First-principles data

| Formula | Space group | System | Method | Remark | Result |
|---|---|---|---|---|---|
| monoclinic chromium titanium vanadium selenide (CrTiVSe4) | Cm, no. 8 | - | r2SCAN meta-GGA | - | shear modulus 46 GPa; Young's modulus 113 GPa |
| rhombohedral gadolinium rhodium aluminum silicide (Gd2RhAl6Si4) | R-3m, no. 166 | - | r2SCAN meta-GGA | the magnetic order is undecided | largest atomic moment 7.07 μB; magnetisation 0.66 T; size of the spin polarisation at Fermi level 14 %; lead of parallel spins over the best other order 2 meV per magnetic atom |
| orthorhombic calcium lead titanium oxide (CaPbTi2O6) | Amm2, no. 38 | - | Meep, on r2SCAN with the gap of HSE06 | - | efficiency of a flat lens's zone at 633 nm 42.3 % |
| tetragonal zinc thallium antimonide (Zn2TlSb2) | I4cm, no. 108 | - | HSE06, intrinsic part, bands filled at 300 K | - | spin Hall conductivity in HSE06 441 ħ/e S/cm; spin Hall conductivity in HSE06 with the spin along its own flow 36 ħ/e S/cm |
| triclinic Mg2B2O5 | P-1, no. 2 | temperature: 300 | Boltzmann equation in PET-MAD, on a structure that the potential relaxed and DFT didn't | - | mean lattice thermal conductivity at 300 K by the Boltzmann equation in a learned potential 8.43 W/(m K); lattice thermal conductivity in its best direction at 300 K by the Boltzmann equation in a learned potential 10.40 W/(m K); lattice thermal conductivity in its worst direction at 300 K by the Boltzmann equation in a learned potential 6.60 W/(m K); ratio of the best direction's lattice thermal conductivity to the worst's at 300 K by the Boltzmann equation in a learned potential 1.58; mean lattice thermal conductivity with one isotope of each element at 300 K by the Boltzmann equation in a learned potential 8.57 W/(m K); mean width of the phonons, as a share of their frequency, at 300 K by the Boltzmann equation in a learned potential 1.55 % |
| D019 Co3Pt | P63/mmc, no. 194 | - | r2SCAN meta-GGA | - | formation energy -0.12 eV/atom |
| Ho2Sn2O7 | Fd-3m | - | r2SCAN, without spin-orbit coupling, over all directions | - | electron effective mass 0.36 m_e |
| tetragonal tantalum germanide (Ta2Ge) | I4/mcm, no. 140 | - | r2SCAN meta-GGA | - | volume 16.7 Å³/atom |
| tetragonal AgAlSiSe4 | I-4, no. 82 | - | r2SCAN+rVV10 | - | lattice thermal conductivity in its best direction at 300 K by the Boltzmann equation in r2SCAN 1.92 W/(m K) |
| hexagonal SrGaAsO | P63mc, no. 186 | temperature: 300 | Boltzmann equation in PET-MAD, on a structure that the potential relaxed and DFT didn't | - | mean lattice thermal conductivity at 300 K by the Boltzmann equation in a learned potential 7.79 W/(m K); lattice thermal conductivity in its best direction at 300 K by the Boltzmann equation in a learned potential 9.13 W/(m K); lattice thermal conductivity in its worst direction at 300 K by the Boltzmann equation in a learned potential 5.10 W/(m K); ratio of the best direction's lattice thermal conductivity to the worst's at 300 K by the Boltzmann equation in a learned potential 1.79; mean lattice thermal conductivity with one isotope of each element at 300 K by the Boltzmann equation in a learned potential 7.87 W/(m K); mean width of the phonons, as a share of their frequency, at 300 K by the Boltzmann equation in a learned potential 0.97 % |
| rhombohedral BiSb3Te6 | R-3m, no. 166 | (0001) slab | r2SCAN+rVV10 | - | ionization potential 5.27 eV |
| cubic gadolinium zirconium oxide (Gd2Zr2O7) | Fd-3m, no. 227 | U: 5, valence: 3 | r2SCAN+U, with Gd³⁺ and U = 5 eV | - | position of the highest filled 4f level by r2SCAN+U -5.3 eV; position of the lowest empty 4f level by r2SCAN+U 6.6 eV |
| cubic yttrium gallium nitride (Y6Ga2N) | Fm-3m, no. 225 | - | isotropic Eliashberg theory in r2SCAN | - | superconducting temperature by isotropic Eliashberg theory in r2SCAN, with any correction for spin-orbit coupling 0.9 K |
| CdGaSbTe | Pmn21 | - | HSE06 hybrid DFT | - | calculated band gap 0.94 eV |
| cubic K2GeH6 | Fm-3m, no. 225 | - | HSE06 with spin-orbit coupling | - | calculated band gap 1.93 eV |
| FeAl3Si2 | Pbcn | - | r2SCAN meta-GGA | - | formation energy -0.15 eV/atom |
| rhombohedral Al2(CN2)3 | R-3c, no. 167 | - | Boltzmann equation in the hybrid HSE06 | - | share of the lattice thermal conductivity that is tunnelling between modes at 300 K by the Boltzmann equation in HSE06 5.12 %; ratio of the best direction's lattice thermal conductivity to the worst's at 300 K by the Boltzmann equation in HSE06 1.51; lattice thermal conductivity in its worst direction at 300 K by the Boltzmann equation in HSE06 11.45 W/(m K); mean width of the phonons, as a share of their frequency, at 300 K by the Boltzmann equation in HSE06 1.21 %; mean lattice thermal conductivity at 300 K by the Boltzmann equation in HSE06 13.39 W/(m K); mean lattice thermal conductivity in HSE06 at 300 K in grains of 20 nm 6.16 W/(m K) |
| trigonal PbSi3O8 | P3221, no. 154 | - | r2SCAN meta-GGA | - | magnetic moment 0.00 μB/atom |
| rhombohedral CrP2Se6 | R3, no. 146 | - | r2SCAN meta-GGA | - | volume 25.9 Å³/atom |
| tetragonal AgCuHgSnS4 | I-4, no. 82 | - | r2SCAN+rVV10 | - | formation energy -0.34 eV/atom |
| Sb4O5Cl2 | P21/c | - | rev-vdW-DF2 | - | magnetic moment 0.00 μB/atom |
| trigonal LiSb4Te7 | P-3m1, no. 164 | - | r2SCAN+rVV10 | - | bulk modulus 32 GPa |
| InTe | Fm-3m | - | r2SCAN+rVV10 | - | shear modulus 16 GPa; Young's modulus 44 GPa |
| cubic zirconium cobalt germanide (Zr4Co7Ge6) | Im-3m, no. 229 | - | r2SCAN meta-GGA | - | density 8.32 g/cm³; energy above competing phases -18 meV/atom; cohesive energy 5.19 eV/atom; states at Fermi level 0.40 per eV per atom |